Computed values

Calculations on a freestanding sheet of Sn₃S₅Se with PET-OMAD-S (machine-learned potential) yield an average in-plane Young's modulus of the sheet of 62.30 N/m.
With PET-MAD-S 1.6 (machine-learned potential), we obtain for a freestanding sheet of NbSeTe an average in-plane Young's modulus of the sheet of 34.47 N/m.